First-principles data

Hf2Ta5NbC8 (R3m), Zr substituting for Hf (site 2 of 2), 16.7% Zr / PBEsol / D(E) averaged from about 0.4 eV below to about 0.4 eV above EF 0.289 states/eV per atom
Cu2LaO4 (I41/a), Cd substitutional on Cu, 1 in 8 / r2SCAN (remark: doubtful: the cells may differ in a second way, such as a distortion that only some of them made, so their differences needn't come from the stated change) / D(E) averaged from about 0.4 eV below to about 0.4 eV above EF 0.112 states/eV per atom / spin polarization around the Fermi energy 50.38 % / largest local spin magnetic moment μ_spin 0.585 μB
Sc5Ni2Bi (I4/mcm), neutral Sc interstitial, 32-atom cell / HSE06 / D(E) averaged from about 0.4 eV below to about 0.4 eV above EF 0.678 states/eV per atom
Co4CuTa (F-43m), Li substitutional on Cu, 1 in 4 / PBEsol / D(E) averaged from about 0.4 eV below to about 0.4 eV above EF 1.229 states/eV per atom / spin polarization around the Fermi energy -40.72 % / total spin moment per cell 10.22 μB / largest local spin magnetic moment μ_spin 0.760 μB
Ga6Mg5Zn (Immm), In substitutional on Mg (site 1 of 3), 1 in 15 / HSE06 / D(E) averaged from about 0.4 eV below to about 0.4 eV above EF 0.316 states/eV per atom
Cu9YZr2 (R-3m), neutral Cu monovacancy (site 3 of 3), 36-atom cell / HSE03 (remark: doubtful: the average over energy may be far from the value at the Fermi level itself, and can even change the other way) / D(E) averaged from about 0.4 eV below to about 0.4 eV above EF 0.564 states/eV per atom
Ti3AuC (Cmcm), neutral Ti-on-Au antisite, 30-atom cell / rev-vdW-DF2 / D(E) averaged from about 0.4 eV below to about 0.4 eV above EF 0.849 states/eV per atom
AlB10Ta4 (P6/mmm), Ti substitutional on Ta (site 1 of 2), 6.25% Ti / HSE06 / D(E) averaged from about 0.4 eV below to about 0.4 eV above EF 0.210 states/eV per atom
Ga2MgZr (P4/mmm), neutral Ga monovacancy, 32-atom cell / r2SCAN / D(E) averaged from about 0.4 eV below to about 0.4 eV above EF 0.309 states/eV per atom
C6NbTa3Ti2 (P3m1), neutral Ta monovacancy (site 1 of 3), 48-atom cell / r2SCAN-L / D(E) averaged from about 0.4 eV below to about 0.4 eV above EF 0.284 states/eV per atom
GeSi5C6 (Cm), Al substituting for Si (site 4 of 5), 6.67% Al / GFN1-xTB (tight binding) / D(E) averaged from about 0.4 eV below to about 0.4 eV above EF 0.080 states/eV per atom
C15 LaPt2 (Fd-3m), Au substituting for Pt, 1 in 16 / HSE06 / D(E) averaged from about 0.4 eV below to about 0.4 eV above EF 0.362 states/eV per atom